Simulation summary

Calculations on layered hexagonal (held flat) AlN with Sr on 4.17% of the cation sites and Ge on 4.17% of the cation sites (stress-free, one quasi-random Al44Sr2Ge2N48 cell) with DFT-r2SCAN (remark: not checked against measurements) yield an energy above the wurtzite phase of 291.0 meV per formula unit. Calculations on Ag on Si's site in α-quartz SiO2 (P3221) (net spin 1 μB at charge -2 and 0 μB at charge -3, in a metastable form at charge -2) with DFT-HSE06 (remark: an unsure charge correction) yield a trap level Et − Ev (−2/−3) of 5.94 eV and a trap depth Ec − Et (−2/−3) of 1.88 eV. With LAK on r2SCAN geometries, we obtain for S-doped SnO2 (P42/mnm, 1.04% of O sites substituted, 5.7×10²⁰ cm⁻³) (neutral dopant array, unrelaxed cell (undoped r2SCAN lattice), site symmetry m, SOC off) (remark: not checked against measurements; another form is close in energy, and other methods may prefer it) an energy of the lowest VBM-derived level in the doped crystal relative to the undoped VBM of -0.054 eV, a lowest-sublevel spectral weight of the split valence band edge Ev of 83 %, a ΔE on doping of the 2nd-lowest split VBM level of 0.319 eV and a spectral weight of the second-lowest VBM-derived level of 13 %. Calculations on Na on Al's site in wurtzite AlN (P63mc) (charge +2, spin 1, about C3v symmetry, nucleus: Na with 4 N at 2.21 to 2.28 Å, part of the defect, 2.21 Å from the atom with the most spin) with r2SCAN on HSE06 geometries (remark: the ground state is unsure; may be spin-contaminated; the isotropic part lacks core polarization) yield an isotropic hyperfine constant A_iso of ²³Na of 52.4 MHz and a b(²³Na) [A∥ = a + 2b] of -10.4 MHz.